Computed values

alpha-alumina (R-3c), substitutional Zr impurity at the Al site adjacent to a substitutional Si impurity at the Al site, charge +1, spin 1/2, about C1 symmetry, nucleus: Al with 6 O at 1.84 to 1.98 Å, 3.57 Å from the atom with the most spin by PBEsol on HSE06 geometries (remark: this charge is never the stable one; the sign means little, as η is near 1) -> ²⁷Al CQ -2.50 MHz
the product complex of the gas-phase ligand exchange NbF5 + SiCl(CH3)3 → NbClF4 + SiF(CH3)3, singlet by PW6B95-D3(BJ)//ωB97X-D3(BJ) (remark: not checked against measurements) -> relative enthalpy at 298 K (vs. separated reactants) -69.4 kJ mol⁻¹
H3PO4-assisted hydrolysis of the Si–N bond in the silicon nitride cluster model Si(NH2)3-NHSiH3 in aqueous solution, associative pathway, 3 additional explicit waters, etchant concentration 1 mol/L by LC-ωPBE-D3(BJ)/SMD//B3LYP-D4 (remark: this method missed its lab check; the change with temperature is unreliable; probably overstates the barrier, as another protonated group would leave first; a lower path may exist; ωB97M-V's Si-N barriers are far below those from measured etch rates) -> common logarithm of the transition-state theory (TST) rate per bond per second in 1 molar etchant at 80 °C 7.1, common logarithm of the transition-state theory (TST) rate per bond per second in 1 molar etchant at 160 °C 8.4
a-In-Zn-O (cation ratio In:Zn = 1:1), O atom (bonded to 2 In and 2 Zn; 3.78 Å from the defect) at interstitial H (charge -1; as a hydroxyl; nearest metals In at 2.5 Å, In at 2.7 Å, In at 2.8 Å, In at 2.8 Å and In at 3.1 Å) by r2SCAN (remark: not checked against measurements; a learned potential made the glass; it may ionize in a larger cell; metals trap two of the electrons, and in HSE06 such forms are almost never as stable as charge +1; without the cell's charged background, about 0.2 eV higher per unit of positive charge; with the core hole its sign may differ) -> initial-state O 1s core-level shift (CLS) from the mean O binding energy in the defect-free film -0.24 eV, initial-state contribution to the O 1s binding energy shift, referenced to the same atom with no defect present -0.44 eV
clean (101) face of TiO2 in the anatase structure, surface Ti atom (bonded to 5 O, and to O of the adsorbate; 0.9 Å below the adsorbate-free surface's top heavy atom; one of 2 alike) beside intact adsorbed acetylacetone (enol), adsorption density 0.86 nm⁻² by r2SCAN ΔSCF on r2SCAN+rVV10 geometries (remark: its calibration, in a metal, may not carry over; less sure, as electrons probably drifted into a level that the hole pulls down; less sure for a transition metal in a compound) -> Ti 2p3/2 core ionization energy (relative to the vacuum level of the surface with no adsorbate, calibrated using one experimental peak) 463.27 eV
hydroxylated α-quartz SiO2(0001) (9.7 geminal silanols/nm²), etch step (*O)2SiF2 + HCl(g) + NH3(g) → (*O)SiClF2 + *OH + NH3(g) (HCl breaking the Si-O back bond, with NH3 as the proton's relay), cell area 1.44 nm² by r2SCAN+rVV10 (remark: this method missed its lab check on barriers; a better way to the gas may need less; a higher saddle may lie on the way; a proton is already shared or passed in the adsorbed state; the saddle covers only a later part of the step) -> overall activation energy (maximum energy rise from any state to any later state, desorption included) 2.24 eV
Si dangling bond with three N back-bonds plus an added Br atom near the interface between Si3N4 and the polar faces of GaN, a-Si3N4/GaN(000-1) N-face, interface 2, 1.0 Å into the a-Si3N4 by TASK (remark: one site in one model; one charge is only metastable; the glass itself may hold the carrier; a lower structure may be missing; the passivant doesn't stay bonded at the defect; the defect moves or rebonds away from this site; a nearby site is lower; a lower state of another sort isn't counted; its rebonding leaves an atom further out short of a bond; the same calculation in HSE06 missed its lab check) -> +2/+1 trap level above the GaN valence band edge 0.30 eV
layer of atomic F on the Al-terminated γ-TiAl(110) surface, indices of the four-atom cell, 10.2 F atoms/nm² by RPBE on rescaled rev-vdW-DF2 geometries (remark: the same calculation in rev-vdW-DF2 missed its lab check on pure metals) -> mean adsorption energy per adsorbed F atom with respect to gaseous HF minus 0.5 H2, negative = exothermic -1.43 eV
the reaction Co(CO)4(g) + SiHCl3(g) + H2(g) → CoSi(s) + 4 CO(g) + 3 HCl(g) by rev-vdW-DF2 (remark: this method missed its lab check, putting depositions too far uphill) -> reaction energy (electronic) 3.39 eV, thermodynamic driving force as ΔG of reaction at 200 °C, each gas at 1 bar 0.67 eV, thermodynamic driving force as ΔG of reaction at 300 °C, each gas at 1 bar 0.14 eV, thermodynamic driving force as ΔG of reaction at 400 °C, each gas at 1 bar -0.37 eV
4H-silicon carbide (P63mc), vacant C site adjacent to a substitutional B impurity at the C site, both on k sites of C, spin moment 1 μB in charge state 0 and 0 μB in charge state -1 by DD-r2SCAN -> (0/-) charge transition level above the VBM 2.22 eV, (0/-) charge transition level below the CBM 1.28 eV
otherwise uncovered (110) surface of GaSb, reaction AsH3(g) + CH3* → AsH2* + CH4(g) (exchange with a surface group; the molecule's H atom bonds to the surface group's C atom, and the rest of the molecule stays on the surface) at a surface Ga atom, neighbouring Sb atom carrying H, lateral cell area 1.58 nm² by transition-state theory on r2SCAN+rVV10 (remark: not checked against measurements) -> base-10 logarithm of the per-site rate (s⁻¹, per free site) of barrier crossing from the gas at 1 Torr and 400 °C -1.5, base-10 logarithm of the per-site rate (s⁻¹, per free site) of barrier crossing from the gas at 1 Torr and 550 °C -0.9, base-10 logarithm of the per-site rate (s⁻¹, per free site) of barrier crossing from the gas at 1 Torr and 700 °C -0.5, log₁₀ of the first-order rate constant for reaction from the adsorbed state, in s⁻¹, at 400 °C 3.9, log₁₀ of the first-order rate constant for reaction from the adsorbed state, in s⁻¹, at 550 °C 5.3, log₁₀ of the first-order rate constant for reaction from the adsorbed state, in s⁻¹, at 700 °C 6.3
reaction Pt(CH3)2(CO)2* + O* → Pt(CH3)2(CO)* + CO2* on the Pt(111) surface by optB88-vdW//rev-vdW-DF2 (remark: this method puts whole depositions too far uphill) -> energy change of the surface reaction, each species adsorbed on its own -0.44 eV